Simulation summary

We ran PBEsol on HSE06 geometries on an interstitial Ru atom in monoclinic hafnium oxide [P21/c] (charge +3, spin 1/2, about Ci symmetry, nucleus: Ru with 6 O at 1.98 to 2.18 Å and 2 Hf at 2.58 Å, part of the defect and with the most spin) (remark: not checked against measurements) and found that its quadrupole coupling eQVzz/h of ¹⁰¹Ru is 191 MHz.

We ran transition-state theory with Eckart tunneling on ωB97M-V//ωB97X-D3(BJ) on the gas-phase abstraction reaction of SiH2I2 with SiH3 to give SiH2I and SiH3I and found that its log10 of the reaction probability per collision (100 °C, high-pressure limit) is -8.0, its log10 of the reaction probability per collision (200 °C, high-pressure limit) is -7.3, its log10 of the reaction probability per collision (300 °C, high-pressure limit) is -6.7 and its log10 of the reaction probability per collision (400 °C, high-pressure limit) is -6.4.

When an O atom (bonded to 4 Hf at 2.12 to 2.39 Å; 3.5 Å from the defect's centre; 4.1 Å into the monoclinic HfO2(010) from the electrode's outer plane) at N on O's site (1.7 Å into the monoclinic HfO2(010) from the electrode's outer plane) in a stack of sandwich of m-phase HfO2(010) between tungsten (110) slabs (oxygen content raised by 5.6 atoms per nm²) is calculated with LAK ΔSCF on r²SCAN geometries (remark: atoms' shifts narrowly missed their lab check; one small model of the interface; the oxide's binding energies are probably too high), the core-level O 1s binding energy (from the Fermi level, calibrated to one measured line) is 531.40 eV.

When the etch step (*O)3Si(CH3) + F(g) → (*O)3Si(CH2•) + HF(g) (F• taking H) on α-cristobalite SiO2(101) with 4.9 Q3 silanols per nm² (cell area 1.63 nm²) is calculated with RPBE//r²SCAN+rVV10 (remark: not checked against measurements), the reaction energy (from the separated reactants to the separated products) is -1.49 eV, the reaction energy (from the separated reactants to the adsorbed products, before desorption) is -1.78 eV and the desorption energy of the gaseous product is 0.30 eV.